DFT (PBEsol) predicts that ordered Ge0.25Si0.75O2 (C2, monoclinic) has a lattice constant a of 7.080 Å, a lattice constant b of 7.071 Å, a lattice constant c of 6.972 Å, a density of 2.711 g/cm³, a mean distance to the nearest neighbour of 1.644 Å and a β of the conventional cell of 90.28 °. rev-vdW-DF2 gives Mn2PBr (P-6m2, hexagonal) a volume of 21.1 Å³/atom.